Calculated properties

[r2SCAN+rVV10] hydrogenated silicon nitride glass (SiN:H, H atomic fraction 20%) represented by Si44N62H26, reaction Si-H + HBr → Si-Br + H2 of one molecule with one Si-H bond, one representative scissile bond of 1.48 Å, first coordination shells: 2 H and 2 N around the attacked Si, 1 Si around the leaving H (remark: not checked against measurements; the glass is a bond-switching model): energy of the molecule beside the bond before it reacts (relative to the free gas and the empty glass) = 1.73 eV
[transition-state theory on r2SCAN+rVV10] clean 2-layer Ge/Si(001)-2×1, reaction Si2H6(g) → Si2H5* + H* (dissociative adsorption) at the two atoms of one dimer (bare Ge and bare Ge), surface cell area 2.36 nm² (remark: this method missed its lab check on barriers): log10 of the rate constant of crossing the barrier in s⁻¹ (from the adsorbed state, 800 °C) = 9.5, log10 of the rate constant of crossing the barrier in s⁻¹ (from the adsorbed state, 1000 °C) = 9.9
[ωB97M-V//PBE0-D3(BJ)] gaseous W(CO)5: ground-state spin multiplicity = 1
[LAK on r2SCAN geometries] a-InGaZnO4 (low density, 4.75 g/cc), Ga atom (bonded to 4 O; 3.89 Å from the defect) at an O vacancy holding two H (charge +2; as one H on metal and a hydroxyl; the missing O was bonded to 2 In and 1 Ga; nearest metals Ga at 1.7 Å, In at 2.0 Å, In at 2.4 Å, Ga at 3.3 Å and Zn at 3.8 Å) (remark: such values missed their lab check; a learned potential made the glass): quadrupole coupling C_Q of ⁷¹Ga = 24.6 MHz